DFT results

[PBEsol+U] cubic perovskite BaMoO3, +1.2% (001) biaxial strain: mean atomic volume = 13.1 Å³/atom
[r2SCAN+SOC] PbZn3TeSe2S (Pm, #6): conduction-band effective mass = 0.36 m₀